Computed values

According to DFT (r2SCAN), ZnIn2SnO6 (space group Ibca) has a calculated band gap of 1.52 eV.